Relaxed structures from a DFT study of Sc on Au's site at the 1/2⟨110⟩ edge dislocation in Au (Fm-3m)

They can include metastable forms and reference structures, such as a clean host or a free molecule. Learned potentials proposed many of the starting structures, and made any amorphous part.

The defect in the dipole's cell (Au743Sc), relaxed in PBEsol with the first 500 atoms held:
744
Lattice="45.2454 0 0 0.075 28.1256 2.5003 0 0 10.0012" pbc="T T T"
Au 8.725 1.284 0.74
Au 23.876 1.319 0.722
Au 11.742 1.388 0.701
Au 14.77 1.437 0.68
Au 17.816 1.442 0.676
Au 20.855 1.407 0.688
Au 36.059 7.801 0.727
Au 38.954 7.782 0.73
Au 41.85 7.791 0.73
Au 44.748 7.834 0.726
Au 2.397 7.917 0.72
Au 30.279 7.947 0.721
Au 33.164 7.853 0.723
Au 5.265 8.04 0.729
Au 27.429 8.082 0.746
Au 2.692 1.002 0.824
Au 5.706 1.143 0.784
Au 26.898 1.184 0.766
Au 8.085 8.195 0.786
Au 24.631 8.24 0.828
Au 41.935 0.827 0.868
Au 44.934 0.892 0.854
Au 10.857 8.327 0.906
Au 21.872 8.342 0.965
Au 19.122 8.338 1.106
Au 13.607 8.359 1.054
Au 16.362 8.323 1.15
Au 13.216 3.692 1.431
Au 16.287 3.703 1.404
Au 19.368 3.695 1.414
Au 7.133 3.493 1.539
Au 25.469 3.533 1.517
Au 10.166 3.622 1.484
Au 22.427 3.647 1.46
Au 37.453 3.122 1.637
Au 40.42 3.116 1.639
Au 1.121 3.234 1.616
Au 43.388 3.154 1.634
Au 31.498 3.261 1.604
Au 4.117 3.352 1.584
Au 28.494 3.389 1.567
Au 0.866 10.234 1.57
Au 43.256 10.17 1.56
Au 3.706 10.35 1.588
Au 6.524 10.511 1.628
Au 26.188 10.561 1.65
Au 9.333 10.673 1.691
Au 23.378 10.706 1.72
Au 3.58 17.543 1.659
Au 6.395 17.71 1.705
Au 9.23 17.838 1.727
Au 12.082 17.915 1.736
Au 14.941 17.947 1.742
Au 17.8 17.95 1.741
Au 20.657 17.926 1.733
Au 12.148 10.764 1.77
Au 14.959 10.774 1.836
Au 17.758 10.766 1.849
Au 20.563 10.766 1.799
Au 14.734 5.961 2.128
Au 17.836 5.956 2.11
Au 11.62 5.932 2.216
Au 20.948 5.943 2.174
Au 27.104 5.74 2.337
Au 8.536 5.837 2.303
Au 24.056 5.868 2.272
Au 38.944 5.437 2.425
Au 33.065 5.519 2.405
Au 36.009 5.46 2.419
Au 41.877 5.451 2.424
Au 44.818 5.5 2.414
Au 2.53 5.586 2.391
Au 30.101 5.614 2.378
Au 5.511 5.705 2.356
Au 44.653 12.575 2.41
Au 2.242 12.672 2.435
Au 22.379 27.209 2.439
Au 13.37 27.258 2.431
Au 16.373 27.289 2.425
Au 19.377 27.273 2.427
Au 5.064 12.825 2.466
Au 7.881 12.995 2.504
Au 24.837 13.035 2.514
Au 10.707 13.117 2.546
Au 2.024 19.863 2.49
Au 4.35 26.916 2.527
Au 7.366 27.061 2.485
Au 25.385 27.099 2.469
Au 10.372 27.181 2.451
Au 22.01 13.134 2.558
Au 13.537 13.169 2.586
Au 16.361 13.175 2.608
Au 19.182 13.169 2.596
Au 4.832 20.02 2.564
Au 7.691 20.152 2.58
Au 10.581 20.245 2.574
Au 13.479 20.298 2.568
Au 16.376 20.317 2.565
Au 19.271 20.307 2.564
Au 22.166 20.265 2.566
Au 1.331 26.782 2.569
Au 10.233 1.343 3.22
Au 25.387 1.255 3.243
Au 13.253 1.419 3.188
Au 16.292 1.444 3.176
Au 19.338 1.43 3.18
Au 22.366 1.37 3.203
Au 34.611 7.822 3.225
Au 37.507 7.788 3.229
Au 40.402 7.783 3.231
Au 43.299 7.808 3.229
Au 0.952 7.87 3.223
Au 31.719 7.895 3.221
Au 3.836 7.973 3.221
Au 28.848 8.009 3.228
Au 6.682 8.115 3.25
Au 1.189 0.941 3.341
Au 4.198 1.07 3.305
Au 7.216 1.216 3.263
Au 26.023 8.162 3.279
Au 9.475 8.27 3.34
Au 0.808 15.003 3.265
Au 3.63 15.142 3.306
Au 6.448 15.313 3.343
Au 43.435 0.854 3.363
Au 23.248 8.304 3.393
Au 9.273 15.454 3.371
Au 12.109 15.536 3.394
Au 20.619 15.545 3.396
Au 23.454 15.48 3.37
Au 14.947 15.566 3.411
Au 17.783 15.567 3.412
Au 6.047 22.423 3.434
Au 9.021 22.534 3.402
Au 11.973 22.612 3.381
Au 20.78 22.63 3.375
Au 14.911 22.654 3.371
Au 17.844 22.66 3.369
Au 12.233 8.358 3.48
Au 20.498 8.352 3.541
Au 3.036 22.29 3.481
Au 14.983 8.34 3.616
Au 17.743 8.322 3.647
Au 14.748 3.701 3.913
Au 17.829 3.701 3.905
Au 20.9 3.68 3.934
Au 26.984 3.461 4.044
Au 8.648 3.562 4.013
Au 23.95 3.597 3.988
Au 11.689 3.666 3.956
Au 35.969 3.141 4.133
Au 38.937 3.113 4.139
Au 41.903 3.13 4.138
Au 32.992 3.211 4.118
Au 44.876 3.189 4.128
Au 2.616 3.289 4.102
Au 29.999 3.321 4.088
Au 5.622 3.421 4.063
Au 41.827 10.155 4.056
Au 44.685 10.196 4.064
Au 2.288 10.285 4.078
Au 5.117 10.426 4.105
Au 27.593 10.475 4.123
Au 2.176 17.46 4.127
Au 7.929 10.596 4.157
Au 24.784 10.642 4.183
Au 10.74 10.73 4.23
Au 4.986 17.629 4.186
Au 7.81 17.78 4.218
Au 10.655 17.883 4.233
Au 13.511 17.936 4.24
Au 19.228 17.942 4.238
Au 22.084 17.901 4.227
Au 16.371 17.952 4.243
Au 4.433 24.638 4.248
Au 7.445 24.777 4.207
Au 10.434 24.886 4.177
Au 22.317 24.912 4.167
Au 13.409 24.956 4.161
Au 16.376 24.985 4.156
Au 19.343 24.97 4.157
Au 21.971 10.748 4.261
Au 13.555 10.776 4.307
Au 19.159 10.769 4.331
Au 1.404 24.503 4.301
Au 16.359 10.767 4.351
Au 16.286 5.958 4.608
Au 19.389 5.955 4.633
Au 22.508 5.913 4.725
Au 13.179 5.955 4.667
Au 7.017 5.772 4.833
Au 25.588 5.808 4.809
Au 10.07 5.893 4.764
Au 37.477 5.444 4.924
Au 40.41 5.44 4.926
Au 1.049 5.539 4.904
Au 34.539 5.485 4.914
Au 43.346 5.471 4.921
Au 4.016 5.642 4.875
Au 31.586 5.562 4.893
Au 28.608 5.674 4.86
Au 0.826 12.616 4.923
Au 11.871 27.226 4.939
Au 20.878 27.247 4.931
Au 14.871 27.28 4.927
Au 17.875 27.287 4.926
Au 3.654 12.743 4.95
Au 6.472 12.912 4.985
Au 9.293 13.065 5.025
Au 23.424 13.094 5.036
Au 3.421 19.942 5.036
Au 2.84 26.845 5.049
Au 5.859 26.99 5.006
Au 8.871 27.126 4.967
Au 23.88 27.16 4.952
Au 12.122 13.151 5.067
Au 14.95 13.175 5.101
Au 17.771 13.173 5.106
Au 20.595 13.158 5.079
Au 6.256 20.09 5.077
Au 9.134 20.204 5.078
Au 12.03 20.277 5.071
Au 14.928 20.312 5.066
Au 17.823 20.316 5.064
Au 20.719 20.291 5.065
Au 45.068 26.729 5.089
Au 8.725 1.284 5.741
Au 23.876 1.319 5.722
Au 11.742 1.388 5.702
Au 14.77 1.437 5.68
Au 17.816 1.442 5.676
Au 20.855 1.407 5.689
Au 36.059 7.801 5.728
Au 38.954 7.782 5.73
Au 41.85 7.791 5.731
Au 44.748 7.834 5.727
Au 2.397 7.917 5.721
Au 30.279 7.947 5.722
Au 33.164 7.853 5.723
Au 5.265 8.04 5.729
Au 27.429 8.082 5.746
Au 2.692 1.002 5.825
Au 5.706 1.143 5.785
Au 26.898 1.184 5.767
Au 8.085 8.195 5.787
Au 24.631 8.24 5.829
Au 2.22 15.065 5.786
Au 5.039 15.228 5.826
Au 41.935 0.827 5.868
Au 44.934 0.892 5.855
Au 10.857 8.327 5.907
Au 7.859 15.39 5.858
Au 10.69 15.503 5.884
Au 22.037 15.52 5.884
Au 13.528 15.556 5.904
Au 16.365 15.569 5.914
Au 19.2 15.56 5.907
Au 7.538 22.482 5.917
Au 10.499 22.578 5.89
Au 13.443 22.638 5.875
Au 19.311 22.649 5.871
Au 22.252 22.601 5.881
Au 16.378 22.661 5.87
Au 21.872 8.342 5.966
Au 1.511 22.229 6.014
Au 4.548 22.358 5.955
Au 19.122 8.338 6.106
Au 13.607 8.359 6.054
Au 16.362 8.323 6.15
Au 13.216 3.692 6.431
Au 16.287 3.703 6.404
Au 19.368 3.695 6.415
Au 7.133 3.493 6.54
Au 25.469 3.533 6.517
Au 10.166 3.622 6.485
Au 22.427 3.648 6.46
Au 37.453 3.122 6.637
Au 40.42 3.116 6.64
Au 1.121 3.234 6.617
Au 43.388 3.154 6.635
Au 31.498 3.261 6.605
Au 4.117 3.352 6.585
Au 28.494 3.389 6.568
Au 0.866 10.234 6.57
Au 43.256 10.17 6.56
Au 3.706 10.35 6.589
Au 6.524 10.511 6.628
Au 26.188 10.561 6.65
Au 9.333 10.673 6.692
Au 23.378 10.706 6.721
Au 3.58 17.543 6.66
Au 6.395 17.71 6.705
Au 9.23 17.838 6.727
Au 12.082 17.915 6.737
Au 14.941 17.947 6.742
Au 17.8 17.95 6.742
Au 20.657 17.926 6.733
Au 5.942 24.71 6.727
Au 8.942 24.836 6.69
Au 11.923 24.926 6.667
Au 20.829 24.947 6.661
Au 23.809 24.867 6.678
Au 14.893 24.976 6.658
Au 17.859 24.983 6.656
Au 12.148 10.764 6.77
Au 14.959 10.774 6.837
Au 17.758 10.766 6.85
Au 20.563 10.766 6.8
Au 2.92 24.567 6.774
Au 14.734 5.961 7.129
Au 17.836 5.956 7.11
Au 11.62 5.933 7.217
Au 20.948 5.943 7.175
Au 27.104 5.74 7.338
Au 8.536 5.837 7.304
Au 24.056 5.868 7.272
Au 38.944 5.437 7.426
Au 33.065 5.519 7.405
Au 36.009 5.46 7.42
Au 41.877 5.451 7.425
Au 44.818 5.5 7.414
Au 2.53 5.586 7.392
Au 30.101 5.614 7.378
Au 5.511 5.705 7.356
Au 44.653 12.575 7.411
Au 2.242 12.672 7.436
Au 22.379 27.209 7.44
Au 13.37 27.258 7.432
Au 16.373 27.289 7.426
Au 19.377 27.273 7.427
Au 5.064 12.825 7.467
Au 7.881 12.995 7.505
Au 24.837 13.035 7.515
Au 10.707 13.117 7.547
Au 2.024 19.863 7.491
Au 4.35 26.916 7.527
Au 7.366 27.061 7.486
Au 25.385 27.099 7.47
Au 10.372 27.181 7.452
Au 22.01 13.134 7.559
Au 13.537 13.169 7.587
Au 16.361 13.175 7.608
Au 19.182 13.169 7.597
Au 4.832 20.02 7.564
Au 7.691 20.152 7.581
Au 10.581 20.245 7.575
Au 13.479 20.298 7.568
Au 16.376 20.317 7.565
Au 19.271 20.307 7.565
Au 22.166 20.265 7.567
Au 1.331 26.782 7.57
Au 10.233 1.343 8.22
Au 25.387 1.255 8.244
Au 13.253 1.419 8.188
Au 16.292 1.444 8.177
Au 19.338 1.43 8.18
Au 22.366 1.37 8.203
Au 34.611 7.822 8.226
Au 37.507 7.788 8.23
Au 40.402 7.783 8.231
Au 43.299 7.808 8.229
Au 0.952 7.87 8.224
Au 31.719 7.895 8.221
Au 3.836 7.973 8.222
Au 28.848 8.009 8.229
Au 1.189 0.941 8.341
Au 4.198 1.07 8.306
Au 7.216 1.216 8.263
Au 6.682 8.115 8.25
Au 26.023 8.162 8.279
Au 9.475 8.27 8.34
Au 0.808 15.003 8.265
Au 3.63 15.142 8.307
Au 6.448 15.313 8.344
Au 43.435 0.854 8.364
Au 23.248 8.304 8.393
Au 9.273 15.454 8.372
Au 12.109 15.536 8.395
Au 20.619 15.545 8.397
Au 23.454 15.48 8.37
Au 14.947 15.566 8.411
Au 17.783 15.567 8.413
Au 6.047 22.423 8.435
Au 9.021 22.534 8.402
Au 11.973 22.612 8.381
Au 20.78 22.63 8.375
Au 14.911 22.654 8.372
Au 17.844 22.66 8.37
Au 12.233 8.358 8.481
Au 20.498 8.352 8.541
Au 3.036 22.29 8.481
Au 14.983 8.34 8.616
Au 17.743 8.322 8.647
Au 14.749 3.701 8.913
Au 17.829 3.701 8.905
Au 20.9 3.68 8.934
Au 26.984 3.461 9.044
Au 8.648 3.562 9.013
Au 23.95 3.597 8.989
Au 11.689 3.666 8.957
Au 35.969 3.141 9.134
Au 38.937 3.113 9.139
Au 41.903 3.13 9.139
Au 32.992 3.211 9.118
Au 44.876 3.189 9.128
Au 2.616 3.289 9.102
Au 29.999 3.321 9.088
Au 5.622 3.421 9.064
Au 41.827 10.155 9.056
Au 44.685 10.196 9.065
Au 2.288 10.285 9.078
Au 5.117 10.426 9.106
Au 27.593 10.475 9.123
Au 2.176 17.46 9.128
Au 7.928 10.596 9.157
Au 24.784 10.642 9.183
Au 10.74 10.73 9.23
Au 4.986 17.629 9.186
Au 7.81 17.78 9.219
Au 10.655 17.883 9.233
Au 13.511 17.936 9.24
Au 19.228 17.942 9.238
Au 22.084 17.901 9.227
Au 16.371 17.952 9.243
Au 4.433 24.638 9.249
Au 7.445 24.777 9.207
Au 10.434 24.886 9.177
Au 22.317 24.912 9.168
Au 13.409 24.956 9.161
Au 16.376 24.985 9.156
Au 19.343 24.97 9.158
Au 21.971 10.748 9.261
Au 13.555 10.776 9.308
Au 19.159 10.769 9.332
Au 1.404 24.503 9.301
Au 16.359 10.767 9.352
Au 16.286 5.958 9.609
Au 19.389 5.955 9.633
Au 22.508 5.913 9.726
Au 13.179 5.955 9.667
Au 7.017 5.772 9.833
Au 25.588 5.808 9.81
Au 10.07 5.893 9.765
Au 37.477 5.444 9.924
Au 40.41 5.44 9.926
Au 1.049 5.539 9.905
Au 34.539 5.485 9.914
Au 43.346 5.471 9.921
Au 4.016 5.642 9.875
Au 31.586 5.562 9.893
Au 28.608 5.674 9.86
Au 0.826 12.616 9.923
Au 11.871 27.226 9.94
Au 20.878 27.247 9.932
Au 14.871 27.28 9.928
Au 17.875 27.287 9.926
Au 3.654 12.743 9.951
Au 6.472 12.912 9.985
Au 9.293 13.065 10.026
Au 23.424 13.094 10.037
Au 3.421 19.942 10.036
Au 2.84 26.845 10.049
Au 5.859 26.99 10.006
Au 8.871 27.126 9.967
Au 23.88 27.16 9.953
Au 12.122 13.151 10.068
Au 14.95 13.175 10.101
Au 17.771 13.173 10.107
Au 20.595 13.158 10.08
Au 6.256 20.09 10.078
Au 9.134 20.204 10.079
Au 12.03 20.277 10.071
Au 14.928 20.312 10.066
Au 17.823 20.316 10.065
Au 20.719 20.291 10.066
Au 45.068 26.729 10.089
Au 2.22 15.065 10.787
Au 5.039 15.228 10.826
Au 7.859 15.39 10.859
Au 10.69 15.503 10.884
Au 22.037 15.52 10.884
Au 13.528 15.556 10.905
Au 16.365 15.569 10.915
Au 19.2 15.56 10.907
Au 7.538 22.482 10.917
Au 10.499 22.578 10.89
Au 13.443 22.638 10.875
Au 19.311 22.649 10.872
Au 22.252 22.601 10.882
Au 16.378 22.661 10.87
Au 1.511 22.229 11.014
Au 4.548 22.358 10.956
Au 5.941 24.71 11.727
Au 8.942 24.836 11.691
Au 11.923 24.926 11.668
Au 20.829 24.947 11.661
Au 23.809 24.867 11.679
Au 14.893 24.976 11.658
Au 17.859 24.983 11.656
Au 2.92 24.567 11.774
Au 32.925 0.915 0.848
Au 29.913 1.04 0.816
Au 35.927 0.843 0.861
Au 38.94 0.817 0.873
Au 34.481 3.17 1.628
Au 40.397 10.148 1.552
Au 34.684 10.189 1.559
Au 37.539 10.155 1.552
Au 31.836 10.264 1.574
Au 29.002 10.391 1.601
Au 0.77 17.39 1.592
Au 31.963 17.421 1.575
Au 29.154 17.578 1.64
Au 26.337 17.745 1.688
Au 23.505 17.862 1.718
Au 38.995 19.78 2.138
Au 41.754 19.739 2.223
Au 36.229 19.769 2.203
Au 33.479 19.793 2.315
Au 38.978 12.533 2.377
Au 41.814 12.535 2.388
Au 33.31 12.603 2.408
Au 36.144 12.552 2.386
Au 30.479 12.708 2.438
Au 44.505 19.747 2.362
Au 30.702 19.897 2.445
Au 27.657 12.871 2.471
Au 27.903 20.059 2.545
Au 28.406 26.953 2.513
Au 25.05 20.186 2.565
Au 34.444 26.709 2.602
Au 37.502 26.677 2.629
Au 40.533 26.655 2.624
Au 43.561 26.691 2.606
Au 31.415 26.82 2.57
Au 37.571 14.934 3.185
Au 40.392 14.925 3.188
Au 43.221 14.933 3.221
Au 34.75 14.953 3.217
Au 31.424 0.971 3.334
Au 28.41 1.107 3.292
Au 31.925 15.034 3.256
Au 29.102 15.182 3.296
Au 26.282 15.353 3.335
Au 37.429 0.819 3.369
Au 40.439 0.815 3.373
Au 34.425 0.871 3.36
Au 26.708 22.464 3.422
Au 23.73 22.565 3.391
Au 29.718 22.327 3.467
Au 32.773 22.211 3.552
Au 45.216 22.18 3.559
Au 39.002 22.139 3.697
Au 42.101 22.133 3.652
Au 35.943 22.155 3.694
Au 38.986 17.337 3.939
Au 36.184 17.339 3.963
Au 41.79 17.318 3.973
Au 33.375 17.376 4.029
Au 38.968 10.148 4.051
Au 33.259 10.218 4.064
Au 36.111 10.166 4.053
Au 30.416 10.319 4.085
Au 44.607 17.344 4.053
Au 30.56 17.495 4.108
Au 27.749 17.666 4.164
Au 24.926 17.811 4.205
Au 28.325 24.677 4.238
Au 25.31 24.814 4.193
Au 31.35 24.531 4.305
Au 34.395 24.429 4.351
Au 37.482 24.413 4.405
Au 40.547 24.394 4.397
Au 43.606 24.413 4.357
Au 37.617 19.77 4.677
Au 40.37 19.762 4.67
Au 43.127 19.73 4.788
Au 34.848 19.756 4.766
Au 37.561 12.537 4.879
Au 40.395 12.531 4.88
Au 43.234 12.549 4.898
Au 31.893 12.644 4.922
Au 34.727 12.563 4.899
Au 0.637 19.793 4.932
Au 32.08 19.82 4.889
Au 29.066 12.783 4.953
Au 26.247 12.957 4.992
Au 29.314 19.979 5.01
Au 29.918 26.879 5.044
Au 26.896 27.029 4.99
Au 26.482 20.128 5.056
Au 23.611 20.231 5.067
Au 35.958 26.689 5.103
Au 39.014 26.663 5.129
Au 42.05 26.668 5.118
Au 32.937 26.751 5.088
Au 36.163 14.94 5.698
Au 38.983 14.926 5.682
Au 41.806 14.923 5.701
Au 33.337 14.985 5.735
Au 44.637 14.959 5.744
Au 32.927 0.915 5.849
Au 29.919 1.033 5.813
Au 30.509 15.093 5.776
Au 27.691 15.267 5.815
Au 35.928 0.842 5.865
Au 38.933 0.809 5.871
Au 24.869 15.423 5.853
Au 28.215 22.398 5.946
Au 25.214 22.519 5.902
Au 31.271 22.254 6.031
Au 43.659 22.147 6.107
Au 34.338 22.167 6.107
Au 37.466 22.145 6.201
Au 40.558 22.134 6.185
Au 37.588 17.338 6.445
Au 40.39 17.324 6.449
Au 34.78 17.344 6.493
Au 43.198 17.321 6.511
Au 34.482 3.17 6.629
Au 40.399 10.144 6.551
Au 34.684 10.184 6.562
Au 37.538 10.153 6.552
Au 31.837 10.261 6.575
Au 29.001 10.386 6.6
Au 0.77 17.392 6.591
Au 31.959 17.413 6.569
Au 29.15 17.574 6.637
Au 26.338 17.744 6.687
Au 23.505 17.862 6.717
Au 26.814 24.748 6.713
Au 45.13 24.448 6.829
Au 32.885 24.466 6.843
Au 29.846 24.596 6.769
Au 35.93 24.425 6.863
Au 39.01 24.401 6.902
Au 42.08 24.398 6.883
Au 41.75 19.739 7.216
Au 36.206 19.767 7.228
Au 38.988 19.773 7.166
Au 33.455 19.763 7.339
Au 38.982 12.521 7.375
Au 41.814 12.535 7.388
Au 33.309 12.602 7.41
Au 36.143 12.551 7.387
Au 30.475 12.696 7.435
Au 44.502 19.747 7.362
Au 27.656 12.869 7.471
Au 30.693 19.886 7.47
Au 27.896 20.057 7.535
Au 28.408 26.952 7.514
Au 25.048 20.185 7.564
Au 34.45 26.71 7.606
Au 37.481 26.666 7.62
Au 40.533 26.658 7.625
Au 43.562 26.691 7.606
Au 31.433 26.807 7.566
Au 37.578 14.921 8.182
Au 40.394 14.92 8.188
Au 43.221 14.933 8.222
Au 34.75 14.963 8.217
Au 31.422 0.97 8.333
Au 28.41 1.107 8.29
Au 31.919 15.023 8.253
Au 29.099 15.173 8.296
Au 26.282 15.351 8.335
Au 37.435 0.823 8.371
Au 40.44 0.815 8.372
Au 34.425 0.871 8.361
Au 26.699 22.462 8.418
Au 23.728 22.565 8.392
Au 29.732 22.321 8.472
Au 32.907 22.186 8.629
Au 45.214 22.178 8.558
Au 39.02 22.142 8.696
Au 42.107 22.13 8.659
Au 35.916 22.158 8.658
Au 38.989 17.332 8.934
Au 41.793 17.318 8.977
Au 33.377 17.399 9.033
Au 36.182 17.363 8.966
Au 38.968 10.148 9.053
Au 33.259 10.221 9.067
Au 36.111 10.169 9.056
Au 30.417 10.319 9.087
Au 44.607 17.343 9.051
Au 30.554 17.482 9.104
Au 27.746 17.663 9.167
Au 24.925 17.809 9.204
Au 28.326 24.673 9.232
Au 25.308 24.814 9.193
Au 31.372 24.517 9.287
Au 37.479 24.415 9.391
Au 40.55 24.396 9.398
Au 43.609 24.412 9.358
Au 34.431 24.453 9.384
Au 37.6 19.772 9.662
Au 40.401 19.761 9.67
Au 43.146 19.729 9.793
Sc 34.835 19.79 9.774
Au 37.56 12.539 9.881
Au 40.395 12.53 9.882
Au 43.233 12.549 9.899
Au 31.894 12.648 9.923
Au 34.727 12.573 9.898
Au 0.647 19.792 9.933
Au 32.075 19.809 9.901
Au 29.067 12.783 9.955
Au 26.248 12.957 9.993
Au 29.27 19.973 10.008
Au 29.92 26.874 10.037
Au 26.897 27.028 9.989
Au 26.458 20.127 10.059
Au 23.6 20.231 10.068
Au 35.975 26.694 10.121
Au 39.016 26.661 10.129
Au 42.051 26.668 10.118
Au 32.934 26.754 10.088
Au 36.161 14.948 10.696
Au 38.981 14.929 10.681
Au 41.805 14.923 10.704
Au 33.338 14.994 10.733
Au 44.637 14.958 10.743
Au 30.512 15.098 10.777
Au 27.692 15.267 10.818
Au 24.87 15.423 10.854
Au 28.199 22.398 10.936
Au 25.213 22.522 10.907
Au 31.242 22.26 10.997
Au 43.663 22.149 11.112
Au 37.445 22.146 11.174
Au 40.547 22.133 11.187
Au 34.408 22.188 11.174
Au 37.589 17.34 11.445
Au 40.387 17.327 11.449
Au 43.2 17.319 11.513
Au 34.781 17.373 11.482
Au 26.814 24.75 11.712
Au 45.132 24.45 11.831
Au 32.857 24.488 11.834
Au 29.838 24.6 11.76
Au 35.962 24.438 11.903
Au 39.006 24.393 11.9
Au 42.08 24.396 11.882
